HfO2 in Pca21, orthorhombic, defect pair of Sc incorporated on the Hf sublattice and Y incorporated on the Hf sublattice (Sc_Hf–Y_Hf) | r²SCAN (remark: the host may rearrange around Sc_Hf–Y_Hf(0)) | metastable transition level ε(0/−) measured from the VBM 0.10 eV
Rb3Mg2Br7 in Cmmm, orthorhombic | r²SCAN+rVV10 | mean atomic volume 31 Å³/atom